intermetallic Zr3MoRu2 (P4/mmm) was studied in HSE06, where its lowest optical-branch frequency at the BZ center (negative for an imaginary mode) equals 83.57 cm⁻¹.